Computed values

DFT (LDA) gives a 2D sheet of monoclinic MoTaAs2I2 (Cm, no. 8) (1 layer) (remark: doubtful: it includes the strain energy of another functional's geometry) a ΔHf of -0.11 eV atom⁻¹.

DFT (PBE) gives rhombohedral Al4PAsSb2 (R3m, no. 160) a ΔHf of -0.29 eV atom⁻¹.

PBE+D3(BJ) predicts that a 2D sheet of monoclinic ordered Hf0.5Zr0.5Se3 (Pm, no. 6) (1 layer) has a ΔHf of -0.99 eV atom⁻¹.

DFT (PBE) predicts that In3GaSe6 (R3) has a ΔHf of -0.44 eV atom⁻¹.

Measurements on Na3P (P63/mmc) find a formation enthalpy of -0.347 eV/atom (Na3As type). DFT (LDA) predicts that hexagonal Na3P (P6_3/mmc, no. 194) has a ΔHf of -0.40 eV atom⁻¹.

MACE-MPA-0 (machine-learned potential) gives FeW3Co2Ni2 (Cmm2) a ΔHf of 0.05 eV atom⁻¹.

SevenNet-l3i5 (machine-learned potential) gives trigonal SnSi5C6 (P31m, no. 157) a ΔHf of -0.05 eV atom⁻¹.

DFT (LDA) gives triclinic In3Y5O12 (P1, no. 1) (remark: doubtful: it includes the strain energy of another functional's geometry) a ΔHf of -3.17 eV atom⁻¹.